DFT results

When ilmenite-type TiSnO3 is calculated with r2SCAN, the modulus of elasticity in shear is 24 GPa and the Young modulus is 57 GPa.